Computed values

Formula & Symmetry & System & Theory & Remark & Surface energy per unit area [J m-2] \\
\hline
LaAu$_2$Sn (110) surface & Fm$\bar{3}$m & 10.3 Å thin film & PBE & - & 0.71 \\
Si2CGe & Pmn21 & (100) surface, 10.1 Å film & PBE & doubtful: it includes the strain energy of another functional's geometry & 0.90 \\